Computed values

## Sc4Ga2O (I4/mmm, tetragonal)
r²SCAN+rVV10 results
volume: 18.3 Å³ per atom

## AgNO3 (R3m, rhombohedral)
HSE06 results
formation energy: -0.23 eV per atom
observed: AgNO3 (Pbca): formation enthalpy -0.2579 eV/atom (298 K)